1. triclinic copper nickel vanadium oxide (Cu3NiV4O14) [P1]: HSE06 hybrid DFT atomic volume 13.4 Å³/atom